Computed values

When a neutral Zn-on-Cd antisite (Zn(Cd)) in ordered Cd0.5Zn0.5Se0.5Te0.5 (space group Cm, no. 8) (+2.25% biaxial epitaxial strain on (11-20) (ordered-phase indexing), 32-atom simulation cell) is calculated with GGA-PBE, the average outward breathing displacement of the defect's nearest neighbours is -0.150 Å and the maximum host-atom displacement Δr_max is 0.150 Å.
We ran GGA-PBEsol on a neutral Nb-on-Ni antisite in NbNiSi (space group F-43m) (24-atom cell) and found that its average outward breathing displacement of the defect's nearest neighbours is 0.085 Å and its maximum host-atom displacement Δr_max is 0.122 Å.
When a neutral Ge-on-Si antisite in SnSiGe2 (space group R3m) (28-atom cell) is calculated with GGA-PBE, the average outward breathing displacement of the defect's nearest neighbours is 0.054 Å and the maximum host-atom displacement Δr_max is 0.054 Å.
When a neutral Al vacancy in Mo3Al2C (space group P4132) (24-atom cell) is calculated with GGA-PBEsol, the average outward breathing displacement of the defect's nearest neighbours is -0.044 Å and the maximum host-atom displacement Δr_max is 0.519 Å.
We ran PBE+D3(BJ) on a neutral Se vacancy (site 1 of 6) in Hf2SSe3 (space group P3m1) (36-atom cell) and found that its average outward breathing displacement of the defect's nearest neighbours is 0.334 Å and its maximum host-atom displacement Δr_max is 0.358 Å.
When a neutral Al-on-Ni antisite (Al(Ni)) (site 1 of 2) in Al5Ni3Co2 (space group Cmmm, no. 65) (40 atoms per supercell) is calculated with GGA-PBEsol, the average outward breathing displacement of the defect's nearest neighbours is 0.115 Å and the maximum host-atom displacement Δr_max is 0.143 Å.
We ran GGA-PBEsol on a neutral vacancy on the Mn sublattice (V(Mn)) in layered perovskite potassium tetrafluoromanganate(II) (28 atoms per supercell) and found that its average outward breathing displacement of the defect's nearest neighbours is 0.269 Å and its maximum host-atom displacement Δr_max is 0.401 Å.
When a neutral vacancy on the Ag sublattice (V(Ag)) in Ag3Pt (space group Pm-3m, no. 221) (32 atoms per supercell) is calculated with GGA-PBEsol, the average outward breathing displacement of the defect's nearest neighbours is -0.039 Å and the maximum host-atom displacement Δr_max is 0.071 Å.
When a neutral vacancy on the Cr sublattice (V(Cr)) in magnesium chromite (MgCr2O4) (space group I4_1/amd, no. 141) (28 atoms per supercell) is calculated with GGA-PBE, the average outward breathing displacement of the defect's nearest neighbours is 0.187 Å and the maximum host-atom displacement Δr_max is 0.268 Å.
We ran GGA-PBEsol on a neutral vacancy on the Ga sublattice (V(Ga)) (site 2 of 2) in ordered In0.2Ga0.4Al0.4As (space group Cm, no. 8) (30 atoms per supercell) and found that its average outward breathing displacement of the defect's nearest neighbours is -0.245 Å and its maximum host-atom displacement Δr_max is 0.279 Å.
We ran r2SCAN+D3(BJ) on a neutral vacancy on the I sublattice (V(I)) in bismuth selenoiodide (BiSeI) (space group Pnma, no. 62) (24 atoms per supercell) and found that its average outward breathing displacement of the defect's nearest neighbours is -0.116 Å and its maximum host-atom displacement Δr_max is 0.186 Å.
When a neutral vacancy on the S sublattice (v(S)) (site 4 of 4) in VW3S8 (space group Pmm2, no. 25) (24 atoms per supercell) is calculated with PBE+D3(BJ), the average outward breathing displacement of the defect's nearest neighbours is -0.035 Å and the maximum host-atom displacement Δr_max is 0.055 Å.
We ran r²SCAN on a neutral vacancy on the O sublattice (V(O)) (site 2 of 3) in B-tantala (28 atoms per supercell) and found that its average outward breathing displacement of the defect's nearest neighbours is -0.063 Å and its maximum host-atom displacement Δr_max is 0.169 Å.
We ran GGA-PBE on a neutral vacancy on the N sublattice (V(N)) in indium nitride (InN) (space group F-43m, no. 216) (32 atoms per supercell) and found that its average outward breathing displacement of the defect's nearest neighbours is -0.030 Å and its maximum host-atom displacement Δr_max is 0.030 Å.
When a neutral Nb vacancy (site 1 of 2) in LaScNb2O8 (space group I-4) (24-atom cell) is calculated with GGA-PBE, the average outward breathing displacement of the defect's nearest neighbours is 0.514 Å and the maximum host-atom displacement Δr_max is 0.887 Å.
When a neutral P-on-As antisite (P(As)) in ordered InP0.5As0.5 (space group R3m, no. 160) (28 atoms per supercell) is calculated with GGA-PBE, the average outward breathing displacement of the defect's nearest neighbours is -0.067 Å and the maximum host-atom displacement Δr_max is 0.068 Å.
When a neutral vacancy on the Nb sublattice (V(Nb)) in ordered LiTa0.5Nb0.5O3 (space group R3, no. 146) (40 atoms per supercell) is calculated with r²SCAN, the average outward breathing displacement of the defect's nearest neighbours is 0.252 Å and the maximum host-atom displacement Δr_max is 0.680 Å.
When a neutral Ga-on-P antisite (Ga(P)) (site 1 of 3) in AlGa5P3As3 (space group Pmm2, no. 25) (24 atoms per supercell) is calculated with GGA-PBEsol, the average outward breathing displacement of the defect's nearest neighbours is 0.074 Å and the maximum host-atom displacement Δr_max is 0.076 Å.
When a neutral vacancy on the O sublattice (V(O)) in 2H-cuprous aluminate (space group P6_3/mmc, no. 194) (-2.4% biaxial strain in the (0001) plane, 32-atom supercell) is calculated with GGA-PBE, the average outward breathing displacement of the defect's nearest neighbours is -0.102 Å and the maximum host-atom displacement Δr_max is 0.374 Å.
When a neutral vacancy on the W sublattice (V(W)) in Cr2WSi6 (space group C222, no. 21) (36 atoms per supercell) is calculated with GGA-PBEsol, the average outward breathing displacement of the defect's nearest neighbours is -0.092 Å and the maximum host-atom displacement Δr_max is 0.141 Å.
We ran r²SCAN on a neutral vacancy on the Se sublattice (V(Se)) in pyrite-type osmium diselenide (24 atoms per supercell) and found that its average outward breathing displacement of the defect's nearest neighbours is 0.004 Å and its maximum host-atom displacement Δr_max is 0.290 Å.
We ran GGA-PBE on a neutral vacancy on the Zn sublattice (V(Zn)) in wurtzite zinc oxide (space group P6_3mc, no. 186) (36 atoms per supercell) and found that its average outward breathing displacement of the defect's nearest neighbours is 0.216 Å and its maximum host-atom displacement Δr_max is 0.280 Å.
We ran GGA-PBEsol on a neutral Cu-on-Fe antisite (Cu(Fe)) in copper iron selenide (CuFeSe2) (space group P-42m, no. 111) (32 atoms per supercell) and found that its average outward breathing displacement of the defect's nearest neighbours is 0.046 Å and its maximum host-atom displacement Δr_max is 0.047 Å.
We ran GGA-PBE on a neutral vacancy on the N sublattice (V(N)) (next to 3 Al and 1 Ga) in Al3Ga2InN6 (space group Cm, no. 8) (36 atoms per supercell) and found that its average outward breathing displacement of the defect's nearest neighbours is 0.026 Å and its maximum host-atom displacement Δr_max is 0.095 Å.
When a neutral Al vacancy (next to 3 As and 1 P) in Al4PAs3 (space group Amm2) (64-atom cell) is calculated with r²SCAN, the average outward breathing displacement of the defect's nearest neighbours is -0.086 Å and the maximum host-atom displacement Δr_max is 0.136 Å.
When a neutral vacancy on the As sublattice (V(As)) in CuPt-ordered GaP0.5As0.5 (28 atoms per supercell) is calculated with GGA-PBE, the average outward breathing displacement of the defect's nearest neighbours is -0.229 Å and the maximum host-atom displacement Δr_max is 0.465 Å.
We ran GGA-PBEsol on a neutral vacancy on the F sublattice (V(F)) in rutile-type iron(II) fluoride (24 atoms per supercell) and found that its average outward breathing displacement of the defect's nearest neighbours is -0.095 Å and its maximum host-atom displacement Δr_max is 0.137 Å.
When a neutral Zr-on-Ti antisite in HfZrTiN3 (space group P3m1) (24-atom cell) is calculated with r²SCAN, the average outward breathing displacement of the defect's nearest neighbours is 0.050 Å and the maximum host-atom displacement Δr_max is 0.058 Å.
We ran PBE+D3(BJ) on a neutral vacancy on the S sublattice (V(S)) (site 1 of 4) in WNbS4 (space group R3m, no. 160) (24 atoms per supercell) and found that its average outward breathing displacement of the defect's nearest neighbours is -0.032 Å and its maximum host-atom displacement Δr_max is 0.037 Å.
When a neutral vacancy on the Se sublattice (V(Se)) in ordered GaTe0.5Se0.5 (space group P6_3mc, no. 186) (32 atoms per supercell) is calculated with r2SCAN+D3(BJ), the average outward breathing displacement of the defect's nearest neighbours is -0.088 Å and the maximum host-atom displacement Δr_max is 0.530 Å.
We ran PBE+D3(BJ) on a neutral vacancy on the S sublattice (V(S)) (site 2 of 5) in ordered W0.25Mo0.75S1.25Se0.75 (space group Cm, no. 8) (24 atoms per supercell) and found that its average outward breathing displacement of the defect's nearest neighbours is -0.027 Å and its maximum host-atom displacement Δr_max is 0.048 Å.
We ran PBE+D3(BJ) on a neutral Sb-on-I antisite (Sb(I)) in antimony sulfoiodide (SbSI) (space group Pnma, no. 62) (24 atoms per supercell) and found that its average outward breathing displacement of the defect's nearest neighbours is -0.086 Å and its maximum host-atom displacement Δr_max is 0.209 Å.